Calculated properties

mBJ gives nitrogen-site sulfur (S_{N}) (site 3 of 4) in α-Ge3N4 (substituted fraction x = 1/16) a computed widest gap near the Fermi level of 1.799 eV and a computed gap between filled and empty levels of 1.149 eV.
WC gives the (11-20) facet of ZnGePAs (space group R3m, rhombohedral) (t_film = 6.0 Å) a work function of 5.1 eV.
DFT (PBEsol) predicts that ScTh3As4 (space group Pm-3m, cubic) (remark: doubtful) has an energy of mixing from ThAs and ScAs in the Fm-3m structure of 75.48 meV/atom.
DFT (PBEsol) predicts that As substituting for Ge (site 4 of 4) in SnGeSi (space group P3m1) (8.33% As) has a computed gap between filled and empty levels of 0.000 eV.
PBE+rVV10L gives lead-site antimony (Sb_{Pb}) (site 2 of 2) in TiZrPb2O6 (space group P4mm, tetragonal) (substituted fraction x = 1/6) (remark: doubtful: it includes the strain energy of another functional's geometry) a substitution energy of 1.4 eV.
PBEsol+D3(BJ) gives an isolated sheet of epsilon-InSe (2 monolayers) an ionization potential of 5.6 eV.
optB88-vdW gives the (110) surface of Al2Ru (space group Fm-3m) (10.2 Å film) (remark: doubtful: it includes the strain energy of another functional's geometry) a surface energy of 1.6 J/m2.
AM05 gives an isolated sheet of Zr2Hf2S4Te3Se (remark: doubtful: it includes the strain energy of another functional's geometry) a formation energy of -1.3 eV/atom.
DFT (PBE) predicts that the (1 0 0) facet of ordered Ta0.8Nb0.2C (space group C2/m, monoclinic) (t_film = 4.6 Å) has a density of states within about 0.2 eV of the Fermi level of 0.461 states/eV per atom.
DFT (PBE) predicts that the (0 0 1) facet of TiMgN2 (space group Pnma, orthorhombic) (t_film = 7.1 Å) has an electron affinity of 2.8 eV.
PBE+D3(BJ) gives TiSnSSe3 (space group Pm) a volume of 23 Å³/atom.
PBE+D3(BJ) predicts that neutral antisite tungsten on the niobium sublattice (W_{Nb}) in WNbS2Se2 (space group P-6m2, hexagonal) (24-atom supercell, referenced to the pure elements) has a formation energy of 0.7 eV.
DFT (PBEsol) gives gallium-site germanium (Ge_{Ga}) (site 4 of 6) in ordered GaP0.5As0.5 (space group P3m1, trigonal) (substituted fraction x = 1/18) a computed gap between filled and empty levels of 0.000 eV.
r2SCAN meta-GGA gives the (0 1 0) facet of ordered Ga0.75Al0.25N (space group Cm, monoclinic) (t_film = 8.0 Å) an ionization potential of 6.0 eV.
vdW-DF-cx gives germanium-site aluminum (Al_{Ge}) (site 2 of 2) in ordered Sn0.5Ge0.5C (space group P3m1, trigonal) (substituted fraction x = 1/8) (remark: doubtful: it includes the strain energy of another functional's geometry) a substitution energy of -0.3 eV.
MACE-MPA-0+D3(BJ) (machine-learned potential) predicts that a sheet of Al2SeS (space group P3m1) (2 layers) has a cleavage energy of 0.3 J/m2.
DFT (PBEsol) gives Ni2FeBr6 (space group C2/m, monoclinic) a largest spin moment on one atom of 3.538 μB.
DFT (PBEsol) gives selenium-site phosphorus (P_{Se}) (site 2 of 2) in Zn5S2Se2Te (space group Imm2, orthorhombic) (substituted fraction x = 1/6) a substitution energy of 1.8 eV.
DFT (PBE) gives SnGe3SeSTe2 (space group Pm) a bulk modulus of 25 GPa.
rev-vdW-DF2 gives Ir2MnTiBr12 (space group C2, monoclinic) a formation energy of -0.9 eV/atom.
r²SCAN+rVV10 predicts that graphite (C) (space group P6_3/mmc, hexagonal) has a lowest optical phonon at the zone centre (negative if imaginary) of 46.52 cm⁻¹.
DFT (PBE) predicts that the (1 1 0) facet of CsCl-type PdLi (space group Pm-3m, cubic) (t_film = 6.2 Å) has a density of states within about 0.2 eV of the Fermi level of 0.400 states/eV per atom.
DFT (PBE) gives Al2IrMg (space group Fm-3m, cubic) (remark: doubtful) a density of states within about 0.4 eV of the Fermi level of 0.241 states/eV per atom.
PBE+D3(BJ) predicts that a sheet of Mg3CuCl8 (space group P2/m) (2 layers) has a mean distance to the nearest neighbour of 2.467 Å, a height between the outermost atoms of 8.625 Å and a mean spacing of the layers of 5.842 Å.